| Crystal | Case | Theory | Remark | C_Q(⁶⁷Zn) [MHz] |
|---|---|---|---|---|
| InGaZnO$_{4}$ in the amorphous phase | Zn atom (bonded to 4 O; to 5 O without the defect; 2.48 Å from the defect) at an O vacancy holding two H (charge +2; as one H on metal and a hydroxyl; the missing O was bonded to 2 In, 1 Ga and 1 Zn; nearest metals Ga at 2.0 Å, In at 2.2 Å, Zn at 2.5 Å, In at 2.5 Å and Zn at 3.2 Å) | HSE06 on r2SCAN geometries | such values missed their lab check; a learned potential made the glass | 30.4 |